Simulation summary

Task: estimate the r2SCAN+rVV10 result for Na2O7Ti3 (space group P21/m) (remark: the highest of several in any direction).
Answer: LO phonon frequency at Γ 963 cm⁻¹

Task: estimate the PBE+U result for tarapacaite (CrK2O4) (remark: the highest of several in any direction).
Answer: LO phonon frequency at Γ 956 cm⁻¹